Simulation summary

compound, method, place-exchange energy with a surface atom [eV]
iron adatom on gold (100), r2SCAN+rVV10, -0.153